1. NH₃ adsorbed on Cu(111), 0.9 nm² of surface per periodic cell: rev-vdW-DF2 (remark: at best metastable in rev-vdW-DF2) electron work function at a surface coverage of 5.5 nm⁻² 2.62 eV, average QTAIM (Bader) charge per adsorbate at 5.5 nm⁻² -0.03 e
2. the gas-phase reaction TaCl(OH)4 → Ta(OH)4 + Cl: a collision-limit estimate on CCSD(T)//PBE0-D3(BJ) (remark: not checked against measurements) log₁₀ of the upper-bound high-pressure-limit rate coefficient in s⁻¹ at 200 °C -30.2, log₁₀ of the upper-bound high-pressure-limit rate coefficient in s⁻¹ at 300 °C -21.8, log₁₀ of the upper-bound high-pressure-limit rate coefficient in s⁻¹ at 400 °C -15.9
3. gas-phase dissociative electron attachment e⁻ + MoCl4(NMe2) → MoCl4⁻ + NMe2: B2GP-PLYP-D3(BJ)//ωB97X-D3(BJ) (remark: not checked against measurements; spin-contaminated) E_th (thermochemical, 0 K) -0.79 eV
4. W substituting for Al at the Σ3 (112)[1-10] symmetric tilt grain boundary in CsCl-type RuAl, boundary loaded with 1.15 solute atoms per nm²: DFT (r2SCAN) (remark: not checked against measurements) segregation energy at the most favourable site relative to the corresponding bulk RuAl site, negative if bound -0.26 eV
5. a-SiC:H with 42 at.% H (modeled as Si₄₀C₄₄H₆₀), reaction Si-C + H2O → Si-OH + H-C of one molecule with one Si-C bond, attack at Si bearing 1 H and 3 C, at one 1.92 Å bond selected for a low-energy TS, leaving C attached to 4 Si with its other bonds at 82°, 110° and 130° to this one: r2SCAN+rVV10 (remark: not checked against measurements; the glass is a bond-switching model) initial-state energy (molecule next to the bond) referenced to the free gas and the bare glass 0.02 eV
6. clean Ru(0001) surface, reaction Hf(OtBu)4 → Hf(OtBu)3* + OtBu* (Hf(OtBu)4 = tetrakis(tert-butoxo)hafnium) at a full inhibitor layer of butanethiol (bound by BuSH → C4H9S* + ½ H2; 5.7 per nm²), less one molecule per cell,, cell footprint 1.57 nm²: rev-vdW-DF2//r2SCAN+rVV10 (remark: not checked against measurements; from a constrained structure, not a true saddle; the inhibitors move aside, over an unknown barrier) ΔE‡ relative to the separated reactants 6.39 eV, activation barrier from the adsorbed state 7.11 eV, ΔE_TS, inhibited minus uninhibited surface, each at its best site 8.05 eV
7. aqueous Si-F bond hydrolysis in the fluorinated SiO₂ cluster model Si(OSiH₃)₂(OH)-F with HF assistance, 3 extra explicit H2O, [etchant] = 1 M, associative pathway: ωB97M-V/SMD//B3LYP-D4 (remark: this method missed its lab check) electronic energy change from the isolated reactants to the product complex -21.6 kJ mol⁻¹
8. rocksalt MgO, R-3m phase under (111) epitaxial strain to match VN: HSE06 on r2SCAN+rVV10 geometries (remark: not checked against measurements) calculated band-gap energy 7.0 eV
9. amorphous In-Ga-Zn oxide (In:Ga:Zn = 1:1:4), O atom (bonded to 1 In, 1 Ga and 1 Zn; 3.27 Å from the defect) at interstitial H (charge +1; as a hydroxyl; nearest metals Zn at 2.3 Å, Ga at 2.4 Å, Ga at 2.7 Å, Zn at 2.8 Å and Zn at 3.2 Å): HSE06 on r2SCAN geometries (remark: such values missed their lab check; a learned potential made the glass; includes a lasting rearrangement of the glass) ¹⁷O quadrupolar coupling constant C_Q 5.84 MHz
10. N on O's site in amorphous InGaZnO4 of low density (5.24 g/cm³), at an O site originally bonded to Zn at 1.86 Å, Zn at 1.89 Å, In at 2.05 Å: HSE06 (relaxed in HSE06) (remark: a learned potential made the glass; not checked against measurements, and a related check on crystals missed; the RPA puts such levels lower in energy; one site in one model) charge-state transition level (+1/−1) under the CBM 1.03 eV
11. As(OEt)3 adsorbed on hydroxylated α-Al2O3(0001), with 15.3 bridging OH per nm², coverage 0.73 per nm², intact: r2SCAN+rVV10 adsorption-induced deformation energy of the surface 0.10 eV, adsorbate distortion energy 0.11 eV, interaction energy between the deformed adsorbate and the deformed surface -1.31 eV, nonlocal vdW term of the adsorption energy -0.61 eV
12. α-quartz silica, complex formed by a nitrogen dopant on an oxygen site and interstitial fluorine (N_O–Fᵢ), charge -1, spin 1/2, about C1 symmetry, nucleus: O with 2 Si at 1.61 Å, 3.35 Å from the atom with the most spin: hybrid DFT (HSE06) isotropic part of the ¹⁷O hyperfine tensor -2.34 MHz, ¹⁷O axial hyperfine parameter b with A∥ = a + 2b -0.75 MHz, C_Q(¹⁷O) -5.58 MHz, nuclear quadrupole coupling asymmetry η 0.18, atomic spin population (Voronoi partitioning) 0.005 electrons, p-projected spin magnetization within the atom's PAW sphere 0.002 electrons
13. single Mg atom on free-standing monolayer 1H-WSe₂ with a V_WSe3 vacancy complex (one W and three neighbouring Se, cut from the upper face), at its adsorption site for approach from above: r2SCAN+rVV10 Bader effective charge of Mg, positive for electron loss 1.58 e, Mg magnetic moment (Hirshfeld) 0.00 μ_B, N↑ − N↓ 0 μ_B, distance of closest approach between Mg and Se atoms 2.51 angstrom, distance of closest approach between Mg and W atoms 2.89 angstrom
14. zinc blende AlN with Mg on 25% of the cation sites and Zr on 25% of the cation sites, stress-free, one quasi-random Al24Mg12Zr12N48 cell: DFT (LDA) (remark: not checked against measurements) cell length a 4.568 angstrom
15. HCOOH* + Cl* → HCOO* + HCl* on Mo(110): rev-vdW-DF2 TS O···H distance (bond cleavage) 1.63 angstrom, r(H···Cl) of the newly forming bond in the transition structure 1.40 angstrom, ν_imag of the transition state (magnitude, slab frozen) 153 cm-1, q_ads(TS), net Bader charge -1.39 e, ZPE correction to the forward barrier -0.14 eV
16. bilayer α-In₂Se₃ (tetrahedral sides facing each other) sliding from AcBbA BcCaB to AcBbA CaAbC stacking, under +1% biaxial strain, stacking listed bottom to top, anions in uppercase: DFT (LDA) (remark: not checked against measurements; a layer's own planes slip at some shifts, so it may keep its form only by symmetry) E_DW (shear wall, FK model) 0.701 eV/nm, Frenkel-Kontorova tensile soliton energy 1.275 eV/nm, Frenkel–Kontorova width of a tensile-type domain wall 5.82 nm
17. nitrided SiO2 on Si(110), Si dangling bond (backed by three Si, a centre of the Pb family) near the interface, 1.0 Å into the Si from interface 2: hybrid DFT (HSE06) (remark: one site in one model; this method failed its lab check) defect level (+1/0) above E_V of silicon 0.08 eV, energy from the +1/0 defect level up to the conduction band minimum of silicon 1.05 eV, (+1/0) charge transition level above the VBM of amorphous SiO₂ 3.72 eV, CTL (+1/0) depth below the a-SiO₂ CBM 3.75 eV, defect level (0/-1) above E_V of silicon 0.92 eV, energy from the 0/-1 defect level up to the conduction band minimum of silicon 0.21 eV
18. 2H-tungsten diselenide (P6₃/mmc), interstitial hydrogen (Hᵢ): DD-RSH-CAM (remark: not checked against measurements) charge-state transition level (+1/0) referenced to the VBM 1.14 eV, donor ionization energy (+1/0) 0.37 eV
19. hydroxylated (-111) surface of monoclinic HfO₂ with 2.3 terminal and 2.3 bridging OH groups per nm², N atom (bonded to 2 H and N; accepting an H bond from O, donating an H bond to O) of intact adsorbed N2H4, adsorbed at a surface density of 0.76 × 10¹⁴ per cm²: r2SCAN on r2SCAN+rVV10 geometries ground-state q_Bader(N) -0.82 e, final-state Bader charge of N, including the core-hole charge -0.92 e, screening electrons gained by the adsorbate with the core hole (Bader count, which overstates charge transfer) 0.17
20. tetragonal (P42/nmc) ZrO2 with Lu on 3.12% of the cation sites and Nb on 3.12% of the cation sites, stress-free, one quasi-random Zr30LuNbO64 cell: DFT (PBEsol) (remark: not checked against measurements) smallest pseudocubic lattice constant 5.070 angstrom, middle pseudocubic lattice parameter 5.074 angstrom, longest pseudocubic lattice parameter 5.181 angstrom
21. (110)-oriented silicon terminated with one hydrogen per topmost surface atom, methylsilane adsorbed, cell footprint 1.25 nm²: r2SCAN+rVV10 (remark: not checked against measurements) E_ads of the molecule (negative = bound) -0.20 eV
22. a free-standing (110) film of 10 cation layers cut from rock salt (Fm-3m) MgO, 2×2 cell, with 1 × (O replaced by 2 F) on each face per 50 Å² cell: r2SCAN+rVV10 (remark: not checked against measurements) mean cation Bader charge Q_B in cation layer 1 from the surface, averaged over the upper and lower faces 1.67 e, mean cation Bader charge Q_B in cation layer 2 from the surface, averaged over the upper and lower faces 1.66 e, mean cation Bader charge Q_B in cation layer 3 from the surface, averaged over the upper and lower faces 1.67 e, mean cation Bader charge Q_B in cation layer 4 from the surface, averaged over the upper and lower faces 1.67 e, mean cation Bader charge Q_B in cation layer 5 from the surface, averaged over the upper and lower faces 1.67 e
23. iridium (Ir) (Fm-3m), interstitial sulfur (Sᵢ) diffusion: DFT (r2SCAN) (remark: not checked against measurements; the small cell strains the interstitial, raising its energy; the small cell strains the saddle, raising its energy) activation barrier for 3D migration neglecting zero-point vibrational energy 1.88 eV, ZPE-corrected migration barrier for 3D diffusion 1.87 eV
24. a free-standing (100) film of 6 cation layers cut from antipolar orthorhombic (Pbca) ZrO2, indexed on a 10.1 × 5.3 × 5.1 Å cell, with 3 H2O taken up on each face per 27 Å² cell: one-shot HSE06 on r2SCAN+rVV10 orbitals and geometries (remark: not checked against measurements; some molecules are loosely bound and turn easily; sensitive to the arrangement of H; the k-mesh can miss a band edge) mean electron affinity χ of the two faces, referenced to the bulk conduction band minimum 1.67 eV